Calculated properties

An O atom (neighbours Zn at 1.89 Å (which has 3 O), Zn at 2.07 Å (4 O), In at 2.17 Å (6 O), In at 2.26 Å (5 O); 2.56 Å from the defect) at an O vacancy (charge +2; the missing O was bonded to 1 In and 3 Zn; nearest metals Zn at 2.2 Å, Zn at 2.2 Å, In at 2.6 Å, Zn at 2.6 Å and Zn at 3.5 Å) in a-InZnO (In:Zn = 1:3) (broadened by 1 eV, energy scale aligned to the experimental peak of ZnO) was studied in LAK with a full core hole on r2SCAN geometries (remark: such values missed their lab check; a learned potential made the glass), where its onset of the O K-edge absorption (where the cross-section reaches 0.25 Mb) equals 531.51 eV, its centroid of the O K-edge absorption (over 528 to 548 eV) equals 538.30 eV, its peak energy of the O K-edge absorption (1st of 3 peaks) equals 534.0 eV, its peak energy of the O K-edge absorption (2nd of 3 peaks) equals 538.2 eV and its peak energy of the O K-edge absorption (3rd of 3 peaks) equals 543.9 eV.

Fe in Im3̄m, cubic (under (112)[111̄] shear, all other stress components relaxed) was studied in DFT (PBEsol), where its strain normal to the plane (at 21% shear strain) equals 1.8 %.

The Oᵢ defect in Ti₂CN in I4₁/amd, tetragonal (O on the N site with the host atom pushed off it, p(H₂O) = p(H₂) = 1 bar, assuming no compound formation) was studied in r2SCAN+rVV10 on rescaled r2SCAN geometries (remark: not checked against measurements; the lowest interstitial has a host atom off its site, which may take a high barrier to reach; in the undisturbed crystal it would dissolve less, bind to vacancies much more strongly and perhaps move faster), where its log10 of the solubility in O atoms per host atom (100 °C) equals -41.7, its log10 of the solubility in O atoms per host atom (400 °C) equals -23.9 and its log10 of the solubility in O atoms per host atom (800 °C) equals -15.4.

A Cl atom (bonded to Zr; one of 4 alike) of intact adsorbed ZrCl4 on Si(100)-(2×1) with the dangling bond of every dimer atom saturated by one F (adsorbate coverage of 0.85 per nm²) was studied in r2SCAN ΔSCF on r2SCAN+rVV10 geometries (remark: its lab check passed, but had no case like this; at best metastable, as a reacted form is lower), where its core-level Cl 2p3/2 binding energy (from the vacuum level of the adsorbate-free surface, calibrated to one measured line) equals 204.86 eV.

I on P's site in InAl3P4 in P-43m (an ordered alloy) was studied in r2SCAN with HSE06 band edges (remark: the host's gap may be too narrow), where its transition level above valence band (+2/0) equals 1.98 eV and its transition level below conduction band (+2/0) equals 0.42 eV.

Within DFT (PBEsol), the band of the bend of OH bonded to two Al (mixed with the rock of CH3 bonded to Al; the 2nd highest in wavenumber of 3 such; 2 modes per cell) at the reacting site after the step O-SiMe3* + Al2Me6 → O-Al2Me5* + SiMe4 (earlier: SiMe3(NMe2) binds at O-H and loses NMe2 as HNMe2) on hydroxylated α-Al₂O₃(0001) (15.3 bridging OH/nm²) (simulation cell of 1.4 nm²) (remark: such values missed their lab check in r2SCAN+rVV10; the product may have lower forms; less sure, as it couples to atoms that were held) is found to have a harmonic wavenumber (intensity-weighted mean) of 847 cm-1.

O on N's site next to interstitial H in beta-Si3N4 in P63/m (on the N site with 3 Si neighbours at a mean 1.73 Å, net spin 0 μB at charge +2 and 1 μB at charge +1) was studied in DFT (r2SCAN) (remark: one charge is never the lowest (negative U); the pair isn't bound at some charges), where its mass-weighted displacement ΔQ between the charge states (+2/+1) equals 3.15 amu^½ Å and its largest displacement of an atom between the charge states (+2/+1) equals 0.51 Å.

A substitutional vanadium impurity at the magnesium site in MgO in Fm3̄m, cubic (charge 0, spin 3/2, about Oh symmetry, nucleus: V with 6 O at 2.14 Å, part of the defect and with the most spin) was studied in PBEsol on HSE06 geometries (remark: transition-metal guests' couplings missed their lab check; the orbital term is left out, and may be large), where its isotropic ⁵¹V hyperfine coupling a equals -116 MHz and its axial ⁵¹V hyperfine coupling b (A∥ = a + 2b) equals 0.00 MHz.

polar orthorhombic (Pca21) ZrO2 with uncompensated vacancies on 3.12% of the O sites ((001) film at +2% biaxial strain, Zr32O62 cell, uniform polarization reversal with the polar and spacer layers swapping roles) was studied in DFT (r2SCAN) (remark: not checked against measurements; an electronic state is unsure), where its energy of the reversed state relative to the start, with the dopants left in place equals 17.5 meV per formula unit and its spontaneous polarization (half the charge switched along c) equals 44.1 μC/cm².

Within rev-vdW-DF2, solid Cr(C4H7)(C5H5)(CO)2 (C4H7 has SMILES C=C([CH2-])C) (P21/c molecular crystal with 4 formula units in the primitive unit cell) (remark: this method missed its lab check on differences between like compounds; this functional's sublimation energies depend on the pseudopotentials) is found to have a static sublimation energy (no vibrations) of 101.0 kJ/mol, a sublimation enthalpy at 298 K of 94.8 kJ/mol, an energy to separate the crystal into unrelaxed molecules of 103.6 kJ/mol and an energy change of a free molecule on relaxing from its shape in the crystal of -2.6 kJ/mol.

Within r2SCAN+rVV10, a C atom (bonded to 3 H and C) of intact adsorbed acetic acid on hydroxylated m-HfO₂(001) at a bridging OH coverage of 7.6 nm⁻² (adsorbate coverage of 0.95 per nm²) (remark: at best metastable, as a reacted form is lower) is found to have a bond length C-H of 1.09 Å, a bond length C-C of 1.49 Å and a height above the adsorbate-free surface's top heavy atom of 3.1 Å.

Within ωB97M-V/C-PCM//B3LYP-D4, Sc–N bond cleavage in Sc(OH)F(H₂O)-NHSc(OH)₂(H₂O) (a cluster model of ScN) by F⁻ in aqueous solution (extra explicit waters: 3, etchant: 1 M, path: new group binds to the metal first) (remark: this method missed its lab check; the change with temperature is unreliable; the metal has fewer neighbors than in many solids, so may react far more easily than its film; the metal may hold too few waters; ωB97M-V's barriers on metals are below measured ones; forms with a further bridge, which can be much lower, were left out) is found to have a log10 of the Eyring rate per bond in s⁻¹ (80 °C, 1 mol/L of etchant) of 5.2.

wurtzite AlN alloyed with Ca and Sn at 25% and 25% of the cation sites, respectively (no applied stress, one quasirandom Al₂₄Ca₁₂Sn₁₂N₄₈ supercell, lowest-energy route found for polarity inversion of 48 f.u., path unconstrained) was studied in DFT (PBEsol) (remark: not checked against measurements), where its switching barrier equals 59.6 meV per formula unit.

Within DFT (LDA), layered hexagonal (held flat) AlN with Mg on 16.7% of the cation sites and Zr on 16.7% of the cation sites (clamped to the wurtzite phase's (0001) plane at 0% biaxial strain, one quasi-random Al32Mg8Zr8N48 cell) (remark: not checked against measurements) is found to have an energy relative to the wurtzite film of 217.7 meV per formula unit.

Vacancy-mediated migration of tantalum in Ti₂AlN in P6₃/mmc, hexagonal (substitutional on the Al site, paired with V_Al) was studied in optB86b-vdW on r2SCAN geometries (remark: not checked against measurements), where its solute-vacancy binding energy (positive if they attract) equals 0.01 eV.

Within r2SCAN+rVV10 on rev-vdW-DF2 geometries, an ordered monolayer of the carboxylic acid C13H23F3O2 (R-COOH → RCOO* + ½ H2, R = 12,12,12-trifluorododecyl) on pristine TiN(100) (3.2 molecules/nm², 2 per cell) (remark: this kind of calculation missed its lab check; such changes were mostly too negative) is found to have a change in work function on coating of 0.98 eV.

Within optB88-vdW on rev-vdW-DF2 geometries, an ordered monolayer of the thiol C18H38S (R-SH → RS* + H*, R = octadecyl, H* on a surface anion) on uncoated beta-Ga₂O₃(010) (remark: not checked against measurements; the uncoated surface has a lower, rebuilt form; a small difference, which magnifies errors) is found to have a reaction energy per added molecule (on going from 2.91 to 4.37 per nm², negative if favourable) of -3.3 eV.

An O atom (bonded to 2 Ga and 1 Zn; 2.57 Å from the defect) at an O vacancy holding one H (charge +1; as H on metal; the missing O was bonded to 1 In and 2 Ga; nearest metals Ga at 1.6 Å, In at 2.5 Å, Ga at 2.8 Å, Ga at 2.8 Å and In at 3.2 Å) in amorphous In-Ga-Zn oxide (In:Ga:Zn = 2:3:1) was studied in DFT (r2SCAN) (remark: such values missed their lab check; a learned potential made the glass; includes a lasting rearrangement of the glass), where its quadrupole coupling C_Q of ¹⁷O equals 6.03 MHz and its field-gradient asymmetry η equals 0.29.

Within DD-RSH-CAM, the La_Bi defect in rhombohedral Bi₂Te₃ (remark: this method missed its lab check) is found to have an only stable charge of 0.00 e.

the elementary step HCHO* → HCO* + H* on Cl-covered Rh(111) with 6.0 preadsorbed Cl atoms per nm² (A = 1.01 nm²) was studied in rev-vdW-DF2 (remark: this method missed its lab check on clean surfaces' barriers; any barrier to entering the layer is left out), where its energy of the transition state relative to the gas-phase reactant equals -0.46 eV.

The etch step *RuF2 + *F → RuF3(g) (the Ru is an adatom, and takes F from the terrace) on RuAl(110) with 1.0 F per nm² on its terrace (1.00 nm² cell) was studied in transition-state theory on rev-vdW-DF2//r2SCAN+rVV10 (remark: not checked against measurements; a higher saddle may lie on the way; its electronic state is in doubt; r2SCAN+rVV10's magnetism here may be an artefact; the products lie above the transition state), where its log10 of the rate constant of crossing the barrier in s⁻¹ (25 °C) equals -2.5, its log10 of the rate constant of crossing the barrier in s⁻¹ (250 °C) equals 4.0 and its log10 of the rate constant of crossing the barrier in s⁻¹ (600 °C) equals 7.5.

The Sn_Si–F_O center in low quartz (SiO₂) (overall spin moment 1 μB when the defect charge is 0, 0 μB when it is -1, metastable arrangement when it is 0) was studied in hybrid DFT (HSE06) (remark: it has rearranged away from the named sites), where its mass-weighted displacement ΔQ between the charge states (0/-1) equals 6.56 amu^½ Å and its largest displacement of an atom between the charge states (0/-1) equals 0.71 Å.

the reaction Ti(CH3CH(CH3)O)4* → Ti(CH3CH(CH3)O)3(CH3C(CH3)O)* + H* on Si-terminated C54-TiSi2(111) precovered with 8.8 Si per nm² (A = 1.82 nm²) was studied in optB88-vdW//rev-vdW-DF2 (remark: the same calculation in rev-vdW-DF2 missed its lab check on clean surfaces' barriers; the barrier may be too high, as the path starts above the reactants' lowest state; the search may have missed a lower arrangement of the layer; it binds differently on the clean surface), where its energy of the transition state less that on the clean surface, both relative to the gas equals 0.72 eV.

Within PBEsol on HSE06 geometries, the Va_Ga–S_P center in zinc-blende GaP (charge 0, spin 1, about C3v symmetry, nucleus: Ga with 4 P at 2.36 to 2.38 Å, 2.36 Å from the atom with the most spin, mean of 6 alike) is found to have a net spin on the atom (in its Voronoi cell) of 0.021 electrons.

An O atom (bonded to 1 In and 2 Ga at 1.84 to 2.19 Å) in a-InGaO (In:Ga = 1:1) (sample 8, generated by quenching, no defect introduced) was studied in HSE06 on r2SCAN geometries (remark: such values missed their lab check; a learned potential made the glass), where its quadrupole coupling C_Q of ¹⁷O equals 3.62 MHz.

Within B3LYP-D4/C-PCM, the intermediate in the aqueous cleavage of the Si-H bond of SiH(SiH3)F-H (a cluster model of silicon) by HF (3 further explicit waters, etchant at 1 mol/L, associative path; at this point: adduct) is found to have a Si-H distance (bond to the leaving group) of 1.484 Å.

Within hybrid DFT (HSE06), a Si dangling bond (backed by three Si, a model of the Pb1 centre) with added S near the interface of (001) silicon with a Si₄O₅N₂ overlayer (1.1 angstroms inside the silicon from interface 2) (remark: one site in one model; the passivant also bonds to other atoms) is found to have a net spin moment (charge state +1) of 0.00 μB, a length of the S atom's shortest bond, to Si (charge state +1) of 2.058 Å and an intrinsic atomic orbital (IAO) charge of the S atom (charge state +1) of -0.19 e.

Within transition-state theory on PBEsol, a single Cu adatom at an A step (with a square microfacet) of Hf(0001) (remark: the same calculation in r2SCAN+rVV10 missed its lab check on barriers; only a scale, as the barrier is under 3 kT) is found to have a rate per path of hopping on the terrace (400 °C) of 1.4e+11 s⁻¹.

An O atom (in C2H6InO; bonded to H and In, and to Zn of the surface) of the adsorbed product of the step O-InEt2* + H2O → O-InEt(OH)* + C2H6 (earlier: InEt3 binds at O-H and loses Et as C2H6) on hydroxylated (0001) slab of wurtzite ZnO (bridging OH: 5.6 nm⁻²) (adsorbate coverage of 0.92 per nm²) was studied in PBEsol ΔSCF on r2SCAN+rVV10 geometries (remark: its lab check passed, but had no case like this; the slab has an unscreened polarization field; the slab's own field lowers the top's lines by roughly 0.2 eV against the substrate's; the product may have lower forms), where its core-level O 1s binding energy (from the vacuum level of the adsorbate-free surface, calibrated to one measured line) equals 534.65 eV and its core-level O 1s binding-energy shift (relative to the substrate's own line) equals 1.13 eV.

B trapped at a vacancy of Si in CoSi2 in Fm-3m (B next to 4 Co and 3 Si) was studied in DFT (r2SCAN), where its vibrational energy ħω of B in the fixed host (lowest of three modes) equals 42 meV, its vibrational energy ħω of B in the fixed host (middle of three modes) equals 42 meV and its vibrational energy ħω of B in the fixed host (highest of three modes) equals 75 meV.

The Va_Al–S_N center in 2H-AlN (overall spin moment 2 μB when the defect charge is 0, 1 μB when it is -1, metastable arrangement when it is -1) was studied in HISS + one-dimensional multiphonon theory with HSE06 coupling (remark: from an extrapolated curve; other routes probably dominate; such values missed their lab check badly, and real capture can be far faster), where its direct multiphonon capture cross-section at 300 K (hole capture at charge -1) equals 2.9e-20 cm².

2H-WSe₂ (space group P63/mmc) with Br replacing 2.08% of the Se atoms (6.7×10²⁰ cm⁻³) (ordered uncharged dopants in a bulk layered crystal, r2SCAN+rVV10-optimized lattice of the undoped material, spin-orbit effects ignored) was studied in r2SCAN on r2SCAN+rVV10 geometries (remark: not checked against measurements), where its dopant scattering potential for electrons (rms matrix element times cell volume, between states 0.64 Å⁻¹ apart and 0.01 eV from the band edge) equals 45 eV Å³.